Computed values

With DFT-PBEsol, we obtain for WRu [Imma] a V/N of 14.6 Å³ per atom.

With DFT-PBE, we obtain for AgLi3Cl3Br [I4mm] (ε_[110] = +1%, uniaxial) a V/N of 20.5 Å³ per atom.

Calculations on Pb3HfTi2O9 [P4mm] with DFT-PBEsol (remark: doubtful: it relaxed to a cell whose proportions differ from the given one's by over 8%) yield a V/N of 12.9 Å³ per atom.

Calculations on Al3Ni3Zr2Y [Imm2] (-1.2% equibiaxial strain in (001)) with MACE-MPA-0 (machine-learned potential) yield a V/N of 16.5 Å³ per atom.

Calculations on NiSnPF [P4/mmm] with DFT-PBE yield a V/N of 17.4 Å³ per atom.

With DFT (LDA), we obtain for ordered Hf0.8Ti0.2N [I4/mmm] (+1% equibiaxial strain in (001)) a V/N of 11.0 Å³ per atom.

Calculations on ScAgC2 [P4/nmm] (at 2 GPa) with PET-MAD-S 1.6 (machine-learned potential) yield a V/N of 12.7 Å³ per atom.

With PET-OMat-S (machine-learned potential), we obtain for ZrHfAs3Se [P4mm] (+3% equibiaxial strain in (110)) a V/N of 20.4 Å³ per atom.